## Si(111) covered with hydrogen except at the reacting site, band of the Si-H stretch of SiH bonded to three Si (one mode per cell) at the reacting site after the step GeH4(g) → GeH3* + H* (at two neighbouring top atoms (bare Si and bare Si)), A_cell = 1.2 nm²
PBEsol results
remark: not checked against measurements; the product may have lower forms
IR intensity per cell from the dynamic dipole normal to the surface: 2.6 km/mol

## the reaction SiF2I* → SiFI* + F* on Si-terminated NiSi2(111)
harmonic transition-state theory on optB88-vdW//rev-vdW-DF2 results
remark: the same calculation in rev-vdW-DF2 missed its lab check on barriers
decadic logarithm of the forward rate coefficient in s⁻¹ at 200 °C: 1.7
decadic logarithm of the forward rate coefficient in s⁻¹ at 300 °C: 3.6
decadic logarithm of the forward rate coefficient in s⁻¹ at 400 °C: 5.0
log10 of the reverse rate coefficient in s⁻¹ per surface site at 300 °C, for unit coverages of the reacting species: 4.7

## clean ZrN(100) surface with an adsorbed Ru_3 cluster, no reaction with the surface
RPBE results
remark: the same calculation in r2SCAN+rVV10 missed its lab check; the program warned about an electronic state
energy of the heaped or upright form less the flat-lying form: 0.64 eV

## bare GaN(10-10), surface Ga atom (bonded to 3 N, and to C of the adsorbate; 0.2 Å above the adsorbate-free surface's top heavy atom) beside reacted SiMe3Cl (split into C2H6ClSi (on Ga and N) and CH3 (on Ga)), coverage 1.01 per nm²
r²SCAN ΔSCF on r²SCAN+rVV10 geometries results
remark: its lab check passed, but had no case like this; other products may be lower
ΔE_B(Ga 2p3/2) relative to the substrate line: 0.39 eV
initial-state component of the Ga 2p3/2 binding energy shift with respect to the substrate line: 0.25 eV
ΔBE_final(Ga 2p3/2) vs. substrate peak: 0.14 eV

## fluorine-on-oxygen substitutional defect in amorphous indium-gallium-zinc oxide (In:Ga:Zn molar ratio of 2:1:1), site: O, original neighbors: Ga 1.86 Å, Ga 1.88 Å, Zn 2.10 Å, In 2.14 Å
HSE06 (relaxed in HSE06) results
remark: a learned potential made the glass; not checked against measurements; one site in one model; includes a lasting rearrangement of the glass
(+/-) defect level below the bottom of the conduction band: -1.44 eV

## bare W(110), reaction [S]* + Mo(MeCp)(CO)2(NO) → [S]Mo(MeCp)(CO)(NO)* + CO (Mo(MeCp)(CO)2(NO) = dicarbonyl(methylcyclopentadienyl)(nitrosyl)molybdenum) at a full inhibitor layer of butanethiol (bound by BuSH → C4H9* + S* + ½ H2; 2.7 per nm²), 1.48 nm² cell, gas at 10 Pa
transition-state theory on r²SCAN+rVV10 results
remark: not checked against measurements; with estimated vibrations
log10 of the prefactor of the reaction from the adsorbed state in s⁻¹ at 250 °C: 8.9
log10 of the forward rate constant from the adsorbed state (s⁻¹) at 250 °C: -6.7

## reaction 5 Ni(EtCp)2(g) + 3 AlI3(g) → Ni5Al3(s) + 10 cyclo[C(CHCH3)CHCHCHCH](g) + 5 H2(g) + 9/2 I2(g)
RPBE//rev-vdW-DF2 results
remark: this method missed its lab check, putting depositions too far uphill
electronic energy change of the reaction, ΔE: 9.30 eV
Gibbs free energy of reaction at 200 °C and 1 bar partial pressure of each gas: 0.23 eV
Gibbs free energy of reaction at 300 °C and 1 bar partial pressure of each gas: -1.34 eV
Gibbs free energy of reaction at 400 °C and 1 bar partial pressure of each gas: -2.93 eV

## La3TlC [Pm-3m, #221], r2SCAN lattice parameters and atomic positions
LAK + Boltzmann transport with a constant mean free path results
remark: not checked against measurements
three-axis average of the transverse orbital MR at a field-mean free path product of 100 T nm: 6.6 %
three-axis average of the transverse orbital MR at a field-mean free path product of 1000 T nm: 120 %
orbital LMR at B × MFP = 100 T nm (mean of three axes): 3.1 %
orbital LMR at B × MFP = 1000 T nm (mean of three axes): 26 %

## hydrogenated amorphous silicon nitride (SiN:H) with 20% H (modelled as Si44N62H26), reaction Si-N + CH3OH → Si-OCH3 + H-N of one molecule with one Si-N bond, at one 1.79 Å bond picked for a low transition state and for a low product, with the attacked Si bonded to 1 H and 3 N, and the leaving N to 1 H and 2 Si at angles of 109° and 136° to the bond, before the molecule comes
r²SCAN+rVV10 results
remark: the glass is a bond-switching model
Bader effective charge of the Si being attacked: 3.00 e
Bader charge on the leaving N atom: -1.95 e

## In-Ga-Zn oxide (amorphous, 5:1:6 metal atomic ratio), O atom (bonded to 2 In, 1 Ga and 1 Zn at 1.93 to 2.20 Å), defect-free quenched configuration #1
r²SCAN with semicore states results
remark: such values missed their lab check; a learned potential made the glass
C_Q (e²qQ/h) of ¹⁷O: 1.84 MHz

## reaction SiClI2* → SiI2* + Cl* on Ru/Si-terminated CsCl-type RuSi(110)
optB88-vdW//rev-vdW-DF2 results
remark: the same calculation in rev-vdW-DF2 missed its lab check; the saddle is mainly another motion than the bond's breaking
transition-state energy relative to the adsorbed reactant: 1.08 eV

## polar orthorhombic (Pca21) ZrO2 with Ce on 6.25% of the cation sites, stress-free, one Zr30Ce2O64 SQS, homogeneous ferroelectric reversal, oxygen shifting across the cation planes via the Pbcm phase
HSE06 on r²SCAN+rVV10 geometries results
computed band gap E_g (at the transition state): 4.0 eV